First-principles data

RPBE ΔSCF on r2SCAN+rVV10 geometries predicts that a surface Ta atom (bonded to 5 N, and to Cl of the adsorbate; 0.7 Å below the adsorbate-free surface's top heavy atom; one of 2 alike) beside intact adsorbed WCl5 on distorted cubic TaN(100) without adsorbates (coverage = 0.65/nm2) (remark: its lab check passed, but had no case like this; the thin slab distorts; the surface is metastable, as it has a lower form; the slab is probably too thin, so it may be 0.4 eV off) has a core-level Ta 4f7/2 binding-energy shift (relative to the substrate's own line) of -0.03 eV.